Computed values

With PBEsol, we obtain for a TaNb₃(110) slab (space group Fm3̄m, #225) (4.6 Å slab) a work function of 4.57 eV.